Computed values

Ra₄Hf₃TiO₁₂ (P4/mmm), carriers: holes by HSE06 without spin-orbit coupling, averaged at 300 K, over all directions -> ⟨m_h*⟩ (HSE06 w/o SOC) 3.56 m₀